Relaxed structures from a DFT study of cleavage through a sheet of Ge on Ru sites in the (0001) plane of Ru (P63/mmc); 3.95 Ge per nm² or 1 per 4 primitive cells of the plane, neutral cell, cut between atomic planes 2.13 Å apart

They can include metastable forms, forms that only their symmetry keeps from distorting, and reference structures, such as a clean host or a free molecule. Many lattices were held, and may come from another functional. Learned potentials proposed many of the starting structures, and made any amorphous part.

A slab (1 Ge and 31 Ru atoms), relaxed in r2SCAN with the first 8 atoms held:
32
Lattice="5.4084 0 0 2.7042 4.6838 0 0 0 27.4" pbc="T T F"
Ru 1.353 0.781 12.641
Ru 4.057 0.781 12.641
Ru 2.705 3.122 12.641
Ru 5.409 3.122 12.641
Ru 2.705 1.561 14.771
Ru 5.409 1.561 14.771
Ru 4.057 3.903 14.771
Ru 6.761 3.903 14.771
Ru 2.703 1.562 6.336
Ru 5.411 1.562 6.336
Ru 4.057 3.903 6.342
Ru 6.761 3.901 6.336
Ru 1.353 0.78 8.376
Ru 4.057 0.781 8.388
Ru 2.706 3.123 8.376
Ru 5.409 3.123 8.376
Ru 2.704 1.562 10.514
Ru 5.411 1.562 10.514
Ru 4.057 3.903 10.516
Ru 6.761 3.902 10.514
Ru 1.353 0.775 16.886
Ru 4.057 0.781 16.885
Ru 2.71 3.125 16.886
Ru 5.405 3.125 16.886
Ru 2.721 1.552 19.008
Ru 5.394 1.552 19.008
Ru 4.057 3.903 19.017
Ru 6.761 3.921 19.008
Ru 1.353 0.793 21.072
Ru 2.694 3.116 21.072
Ru 5.42 3.116 21.072
Ge 4.057 0.781 21.259

A periodic cell of the crystal with a sheet of the guest (GeRu31), relaxed in r2SCAN:
{"group": "P-6m2", "cell": {"a": 5.408, "c": 17.018}, "sites": [["Ge", "1c", "1/3", "2/3", 0], ["Ru", "1d", "1/3", "2/3", 0.5], ["Ru", "2g", 0, 0, 0.125], ["Ru", "2g", 0, 0, 0.3746], ["Ru", "2h", "1/3", "2/3", 0.2498], ["Ru", "3j", 0.3276, 0.1638, 0], ["Ru", "3k", 0.3328, 0.1664, 0.5], ["Ru", "6n", 0.0004, 0.5002, 0.3753], ["Ru", "6n", 0.3313, 0.1656, 0.2509], ["Ru", "6n", 0.5004, 0.0007, 0.1269]]}
